DFT results

CsTl₂AtF₂ [P2₁/m] by r2SCAN+rVV10 -> Bader volume averaged over Cs sites 34.9 Å3, Bader volume averaged over Tl sites 31.6 Å3, Bader volume averaged over At sites 54.5 Å3, Bader volume averaged over F sites 15.6 Å3
ScPd₂Au₆ [C2/m] by DFT-r2SCAN -> Bader volume averaged over Sc sites 9.8 Å3, Bader volume averaged over Pd sites 16.5 Å3, Bader volume averaged over Au sites 18.4 Å3
TlCeS2 [R-3m] by r2SCAN+rVV10 -> Bader volume averaged over Tl sites 31.0 Å3, Bader volume averaged over Ce sites 20.5 Å3, Bader volume averaged over S sites 30.5 Å3
BaI₂F₈ [I4̄] by DFT-r2SCAN -> Bader volume averaged over Ba sites 24.1 Å3, Bader volume averaged over I sites 26.0 Å3, Bader volume averaged over F sites 16.1 Å3